Computed values

In2AlAsSb2 [P3m1], under an applied pressure of 6 GPa
functional: DFT (PBEsol)
cell length a: 4.291 Å
lattice parameter c: 10.47 Å
crystallographic density D_x: 5.723 g/cm^3
average nearest-neighbor distance: 2.562 Å
shortest As–neighbor distance in the first coordination shell: 2.394 Å
maximum distance from As to its first-shell neighbors: 2.593 Å

SrMg2Pb [P4/mmm]
functional: DFT (r2SCAN)
cell length a: 3.910 Å
lattice parameter c: 7.949 Å
crystallographic density D_x: 4.693 g/cm^3
average nearest-neighbor distance: 3.308 Å

TlSe-type TlS
functional: DFT (LDA)
cell length a: 7.582 Å
lattice parameter c: 6.736 Å
crystallographic density D_x: 8.111 g/cm^3
average nearest-neighbor distance: 2.728 Å
experimental value: a = 7.77, c = 6.79 Å (TlSe type, normal conditions), density = 7.62 g/cm³ (tetragonal)

EuHfP2 [R-3m], under an applied pressure of 1.5 GPa
functional: DFT (PBEsol)
cell length a: 3.793 Å
lattice parameter c: 19.24 Å
crystallographic density D_x: 8.156 g/cm^3
average nearest-neighbor distance: 2.670 Å
mean bond length between the Eu site and its 6 nearest neighbours: 2.811 Å